Calculated properties

Within ωB97M-V//ωB97X-D3(BJ), gaseous Pd(OH)(dmap)⁺ (cation of: (1-dimethylamino-2-propoxo)(hydroxo)palladium) (remark: the ion is at best metastable) is found to have a ground-state spin multiplicity of 2.